HSE gives V on Si's site with added H near the interface of nitrided SiO2 on the polar faces of 4H-SiC (Si-face 4H-SiC(0001)/nitrided SiO2 interface 1, 3.1 Å on the 4H-SiC side) (remark: one site in one model; this method missed its lab check) a 51V isotropic hyperfine interaction at the main spin-bearing atom, charge state 0 of -172.3 MHz.